Formula  Symmetry  System  Theory  Remark  Result
w-AlN  -  Cr replacing Al, charge -2, spin 5/2, about C3v symmetry  HSE06  -  N↑ − N↓ summed over all Al atoms 0.36 electrons; N↑ − N↓ summed over all Cr atoms 4.22 electrons; N↑ − N↓ summed over all N atoms 0.42 electrons
gas-phase protolysis Ni(CH2CHCH2)Cp + HBr → Ni(CH2CHCH2)Br + CpH  -  -  CCSD(T)//ωB97X-D3(BJ)  the same calculation in ωB97M-V missed its lab check on transition metals' reaction enthalpies; a large T1 diagnostic  enthalpy change from reactants to products at 298 K 50.1 kJ mol⁻¹
HfB2  P6/mmm, hexagonal  additional atom of iridium, having taken the site of one B, which it pushed off  r2SCAN  -  magnetic moment on the Ir atom 0 Bohr magnetons; relaxation volume ΔV_rel 30.6 Å^3; d_min(Ir-B) 2.03 angstrom; d_min(Ir-Hf) 2.62 angstrom
hydroxyl-covered wurtzite-type ZnO(0001) bearing 5.6 bridge-bonded OH groups per square nanometer  -  O atom (in C2H5OZn; bonded to C and Zn) of the adsorbed product of the step O-ZnEt* + N2O → O-Zn(OEt)* + N2 (earlier: ZnEt2 binds at O-H and loses Et as C2H6), coverage 0.92 per nm²  r2SCAN ΔSCF on r2SCAN+rVV10 geometries  its lab check passed, but had no case like this; the slab has an unscreened polarization field; the product may have lower forms  final-state (screening) contribution to the O 1s binding energy shift from the substrate line 1.11 eV